Simulation summary

At the r2SCAN+rVV10 level, a 6-atom Ti cluster on α-cristobalite SiO2(101) with 2.4 OSiMe3 and 2.4 OH per nm² (lowest form found, unreacted with the surface) (remark: this method missed its lab check; may include a change of the surface itself; an atom lies within the surface; includes the cost of raising sunken adatoms to the surface; a much lower form may have been missed; rests on an intact structure that is metastable against reacting with the surface; the program warned about an electronic state; the flat form may be barely stable, or a saddle; the heaped form may be barely stable, or a saddle; the flat form isn't level) shows an energy released per atom when isolated adatoms aggregate into the cluster (positive if exothermic) of 1.76 eV.
According to rev-vdW-DF2, adsorbed Rh cluster of size n = 2 on Si(111) whose top Si atoms each carry one H (putative ground state, reactive adsorption included) (remark: the same calculation in r2SCAN+rVV10 missed its lab check; an atom lies within the surface; the lowest form lies wholly beneath the top layer; it reacts with the surface, and a lower structure may well be missing) has an energy released per atom when isolated adatoms aggregate into the cluster (positive if exothermic) of 0.36 eV and an energy per atom relative to the bulk metal of 0.92 eV.
At the DFT (PBEsol) level, Bi_4/TiO2(110) (rutile, clean surface) (most stable configuration found, no reaction with the surface) (remark: the same calculation in r2SCAN+rVV10 missed its lab check; depends on the slab's thickness) shows an energy released per atom when isolated adatoms aggregate into the cluster (positive if exothermic) of 1.49 eV, a reaction energy for cluster(N) → cluster(N−1) + isolated adatom, all adsorbed of 1.89 eV, an E_b/n relative to isolated gas-phase atoms (positive = bound) of 2.53 eV and an E_2 + E_2 − E_N (adsorbed clusters, N the total number of atoms) of 2.48 eV.